Calculated properties

DFT-PBEsol run on perovskite BaTiO3 with 1 V_Ti + 2 V_O per 8 f.u., lowest arrangement found, stress-free, space group Cm, pseudocubic axes a ≤ b ≤ c (remark: the same calculation in PBEsol on the r2SCAN+rVV10 structure missed its lab check) finished: optical dielectric constant along the a axis = 5.49, high-frequency relative permittivity ε∞ in the b direction = 5.49, ε∞ (E ∥ c) = 5.25
scalar-relativistic Hartree-Fock run on single gas-phase pair of neutral Zn and Lu atoms, lowest electronic state found, spin-unrestricted (remark: unlike r2SCAN's) finished: net unpaired electron count at an internuclear distance of 2 Å = 1